{"compound": "TaNi6Si", "space_group": "P4/mmm", "method": "DFT (PBEsol)", "calculated band gap [eV]": 0.00}
{"compound": "tetragonal Sc₃Pt₂Ag intermetallic", "space_group": "#123", "method": "HSE06 hybrid DFT", "N(E) within ~0.2 eV of EF [states/eV per atom]": 0.435}
{"compound": "orthorhombic scandium iron ruthenium silicide (Sc₃Fe₂RuSi₃)", "space_group": "#38", "system": "biaxial ε∥ = -2.4%, (001) plane", "method": "DFT (PBEsol)", "N(E) within ~0.2 eV of EF [states/eV per atom]": 0.416, "spin polarisation in the vicinity of the Fermi level [%]": 16.19, "largest atomic spin magnetic moment [Bohr magnetons]": 0.313, "strain energy [meV per atom]": 15.30, "⟨σ∥⟩ (tension positive) [GPa]": -7.092}
{"compound": "tetragonal Bi₈O₈Te₃S", "space_group": "#123", "system": "[110]–[001] shear strain: +3%", "method": "r2SCAN meta-GGA", "average nearest-neighbor distance ⟨dNN⟩ [angstrom]": 2.511, "shortest center-to-vertex distance in the O coordination polyhedron [angstrom]": 2.291, "longest O–X distance (X = first-shell neighbor) [angstrom]": 2.381}
{"compound": "rhombohedral palladium selenide (Pd₂Se₃)", "space_group": "#166", "method": "LAK", "remark": "doubtful: it includes the strain energy of another functional's geometry", "ΔHf [eV/atom]": -0.13}
{"compound": "BaSrSn2Se4", "space_group": "P2/m", "method": "PET-MAD-S 1.6 (machine-learned potential)", "volume [Å3/atom]": 30.8}
{"compound": "tetragonal V₂PdCu intermetallic", "space_group": "#123", "method": "SCAN", "ΔHf [eV/atom]": -0.11}
{"compound": "cubic Hf₃Al intermetallic", "space_group": "#223", "method": "HSE06 hybrid DFT", "calculated band gap [eV]": 0.00}
{"compound": "Sc3SnO", "space_group": "Pm-3m", "method": "DFT (PBEsol)", "N(E) within ~0.2 eV of EF [states/eV per atom]": 0.950}
{"compound": "orthorhombic calcium silver tin nitride (Ca₄AgSnN₂)", "space_group": "#38", "system": "-1.2% strain applied along the [001] axis", "method": "r2SCAN meta-GGA", "longest Ca–X distance (X = first-shell neighbor) [angstrom]": 2.524, "average Poisson strain [%]": 0.253}
{"compound": "CuAgB2Se4", "space_group": "I-4", "method": "HSE06 hybrid DFT", "unit cell dimension a [angstrom]": 5.541, "c [angstrom]": 9.414, "density [g cm⁻³]": 5.848, "average nearest-neighbor distance ⟨dNN⟩ [angstrom]": 2.190, "shortest center-to-vertex distance in the Cu coordination polyhedron [angstrom]": 2.478, "longest Cu–X distance (X = first-shell neighbor) [angstrom]": 2.478}
{"compound": "monoclinic TaW₇ intermetallic", "space_group": "#12", "system": "+0.8% strain applied along the [100] axis", "method": "r2SCAN meta-GGA", "unit cell dimension a [angstrom]": 5.554, "unit-cell edge length b [angstrom]": 8.983, "c [angstrom]": 5.265, "density [g cm⁻³]": 18.85, "average nearest-neighbor distance ⟨dNN⟩ [angstrom]": 2.745, "shortest center-to-vertex distance in the W coordination polyhedron [angstrom]": 2.742}
{"compound": "BaCoS2O8", "space_group": "R-3", "method": "HSE06 hybrid DFT", "magnetic moment [μB/atom]": 0.25}
{"compound": "trigonal zinc molybdenum nitride (ZnMoN₂)", "space_group": "#164", "method": "SevenNet-0 (machine-learned potential)", "volume [Å3/atom]": 10.6}
{"compound": "rhombohedral ScSbSeTe₂", "space_group": "#166", "method": "r2SCAN+D3(BJ)", "unit cell dimension a [angstrom]": 4.086, "c [angstrom]": 60.49, "density [g cm⁻³]": 5.706, "average nearest-neighbor distance ⟨dNN⟩ [angstrom]": 2.903}
{"compound": "NbS", "space_group": "P-6m2", "system": "+1.5% uniaxial strain along [1-100]", "method": "r2SCAN meta-GGA", "N(E) within ~0.2 eV of EF [states/eV per atom]": 0.607, "⟨vF⟩ [10⁵ m/s]": 5.692, "strain energy [meV per atom]": 2.661, "σ (uniaxial, tension positive) [GPa]": 3.500}